Simulation summary

β′-molybdenum(VI) oxide, gap: HSE06, wavelength: 238, period: 96, width: 29, height: 144 / Meep, on r2SCAN+U with the gap of HSE06 / polarization extinction ratio (PER) of the wire grid at 238 nm: 49.5 dB / TM transmittance of the wire-grid polarizer at 238 nm: 39 %